Simulation summary

1. AlMoTiC in P-3m1, trigonal, at 4 GPa: r2SCAN computed band gap 0.00 eV
2. WTiO5 in Amm2, orthorhombic, (001) in-plane biaxial strain of +1.2%: r2SCAN computed band gap 0.00 eV
3. In5ScN6 in R3, on the lattice of In5AlN6: rSCAN computed band gap 1.13 eV
4. SnCdPSb in R3m, rhombohedral: RPBE (remark: doubtful: the gap is so narrow that the bands may be crossed or inverted) computed band gap 0.11 eV
5. NiWO4 in Cmmm, spins alternating (010) planes: LDA computed band gap 0.00 eV; vs lab value: NiWO4 (wolframite, P2/c): band gap 2.97 eV
6. Nb2Ba4O9 in P63/m, hexagonal, (0001) in-plane biaxial strain of +0.8%: PBE0 computed band gap 5.94 eV
7. NbTaCN in P3m1, trigonal: optB86b-vdW computed band gap 0.00 eV
8. ZrHfO4 in Pc, monoclinic, (001) in-plane biaxial strain of -1.5%: HSE06@PBE computed band gap 6.03 eV